Within PBE+U, Mn2HoSrO6 (space group Pmn2_1, #31) is found to have a cell volume per atom of 11.6 A^3/atom.
Within RPBE+D3, a sheet of Bi2Se2Te (-1.6% biaxial strain in its plane) is found to have an ionization energy of 5.79 eV.